{"formula": "CaCo3Rh3As4", "sg": "P-6m2", "xc": "r²SCAN", "⟨V_Bader⟩(Ca) [Å³]": 12.2, "⟨V_Bader⟩(Co) [Å³]": 11.2, "⟨V_Bader⟩(Rh) [Å³]": 17.0, "⟨V_Bader⟩(As) [Å³]": 16.4}
{"formula": "Mg5Ga4Bi", "sg": "P4/mmm", "xc": "r²SCAN", "⟨V_Bader⟩(Mg) [Å³]": 7.2, "⟨V_Bader⟩(Ga) [Å³]": 32.0, "⟨V_Bader⟩(Bi) [Å³]": 39.5}
{"formula": "BaCu2Se2", "sg": "Fddd", "xc": "r²SCAN", "⟨V_Bader⟩(Ba) [Å³]": 27.6, "⟨V_Bader⟩(Cu) [Å³]": 14.7, "⟨V_Bader⟩(Se) [Å³]": 28.3}
{"formula": "C20H13BrO5", "sg": "P-1", "xc": "r2SCAN+rVV10", "⟨V_Bader⟩(C) [Å³]": 9.4, "⟨V_Bader⟩(H) [Å³]": 6.1, "⟨V_Bader⟩(O) [Å³]": 15.3, "⟨V_Bader⟩(Br) [Å³]": 34.2}
{"formula": "Cs1 O8 S2 Sc1", "sg": "P-3m1", "xc": "r²SCAN", "⟨V_Bader⟩(Cs) [Å³]": 36.2, "⟨V_Bader⟩(Sc) [Å³]": 8.3, "⟨V_Bader⟩(S) [Å³]": 3.5, "⟨V_Bader⟩(O) [Å³]": 17.0}
{"formula": "C16H12O3", "sg": "P-1", "xc": "r2SCAN+rVV10", "⟨V_Bader⟩(C) [Å³]": 9.8, "⟨V_Bader⟩(H) [Å³]": 6.6, "⟨V_Bader⟩(O) [Å³]": 15.6}
{"formula": "K2USnSe4", "sg": "P2/m", "xc": "r2SCAN+rVV10", "⟨V_Bader⟩(K) [Å³]": 21.7, "⟨V_Bader⟩(U) [Å³]": 21.5, "⟨V_Bader⟩(Sn) [Å³]": 24.1, "⟨V_Bader⟩(Se) [Å³]": 37.6}
{"formula": "O6 Pb1 Sr1 Te1", "sg": "P-31c", "xc": "r²SCAN", "⟨V_Bader⟩(Sr) [Å³]": 18.0, "⟨V_Bader⟩(Pb) [Å³]": 14.3, "⟨V_Bader⟩(Te) [Å³]": 8.6, "⟨V_Bader⟩(O) [Å³]": 16.0}
{"formula": "Tl2BiAsTe4", "sg": "P2/m", "xc": "r2SCAN+rVV10", "⟨V_Bader⟩(Tl) [Å³]": 31.4, "⟨V_Bader⟩(Bi) [Å³]": 26.5, "⟨V_Bader⟩(As) [Å³]": 21.4, "⟨V_Bader⟩(Te) [Å³]": 37.5}
{"formula": "Cs2 I4 In1 Tl1", "sg": "P2/m", "xc": "r2SCAN+rVV10", "⟨V_Bader⟩(Cs) [Å³]": 41.6, "⟨V_Bader⟩(Tl) [Å³]": 35.0, "⟨V_Bader⟩(In) [Å³]": 34.2, "⟨V_Bader⟩(I) [Å³]": 57.2}
{"formula": "C11H16N3O8P", "sg": "P-1", "xc": "r2SCAN+rVV10", "⟨V_Bader⟩(C) [Å³]": 10.0, "⟨V_Bader⟩(H) [Å³]": 5.7, "⟨V_Bader⟩(P) [Å³]": 6.2, "⟨V_Bader⟩(O) [Å³]": 16.0, "⟨V_Bader⟩(N) [Å³]": 7.0}
{"formula": "Ni5P2", "sg": "P63cm", "xc": "r²SCAN", "⟨V_Bader⟩(Ni) [Å³]": 9.8, "⟨V_Bader⟩(P) [Å³]": 12.6}
{"formula": "Br8 K1 Pu1 Sr2", "sg": "P2/m", "xc": "r2SCAN+U", "⟨V_Bader⟩(K) [Å³]": 21.9, "⟨V_Bader⟩(Sr) [Å³]": 20.3, "⟨V_Bader⟩(Pu) [Å³]": 21.8, "⟨V_Bader⟩(Br) [Å³]": 45.0}
{"formula": "Li1 O8 Tc2 Tl1", "sg": "C2/m", "xc": "r²SCAN", "⟨V_Bader⟩(Li) [Å³]": 3.1, "⟨V_Bader⟩(Tl) [Å³]": 29.2, "⟨V_Bader⟩(Tc) [Å³]": 11.2, "⟨V_Bader⟩(O) [Å³]": 17.5}
{"formula": "Fe2 O7 Y2", "sg": "Fd-3m", "xc": "r2SCAN+U", "⟨V_Bader⟩(Y) [Å³]": 11.9, "⟨V_Bader⟩(Fe) [Å³]": 7.0, "⟨V_Bader⟩(O) [Å³]": 12.5}
{"formula": "Al1 Fe2 Mg1 Rh4", "sg": "P4/mmm", "xc": "r²SCAN", "⟨V_Bader⟩(Mg) [Å³]": 4.8, "⟨V_Bader⟩(Fe) [Å³]": 10.6, "⟨V_Bader⟩(Rh) [Å³]": 19.3, "⟨V_Bader⟩(Al) [Å³]": 5.5}